Computed values

rhombohedral BaFe2Nb2(PO4)6 in R3 by r²SCAN+U => electric field gradient V_zz at Ba -22.4 ×10²¹ V/m², electric field gradient asymmetry η at the barium nucleus 0.00, size of the Ba NMR quadrupolar coupling C_Q 128 MHz, highest NQR transition frequency for Ba 63.8 MHz